Simulation summary

formula, space group, case, functional, density of states within about 0.4 eV of the Fermi energy [states/eV per atom]
trigonal RuRh7Pt4, P-3m1, "Au atom occupying a Rh lattice site (site 4 of 4), x_Au = 14.3%", r2SCAN meta-GGA, 1.320
rhombohedral LaYBiTe, R3m, "Br atom occupying a Te lattice site, substituted fraction x = 1/7", DFT (PBEsol), 0.502
rhombohedral Ti4NbMo3C4, R3m, "neutral Nb on the Mo site, calculated in a cell of 24 atoms", r2SCAN+SOC, 0.734
trigonal W2Mo4C5Si, P3m1, "Sb atom occupying a Si lattice site, substituted fraction x = 1/4", rev-vdW-DF2, 0.376